Formula & Space group & Case & Theory & Spin polarisation in the vicinity of the Fermi level [%] \\
\hline
CoMg$_{2}$RuSb$_{2}$ & C2/c, #15 & Al$_\text{Co}$ defect, 1 in 4 & DFT (r2SCAN) & 2.12 \\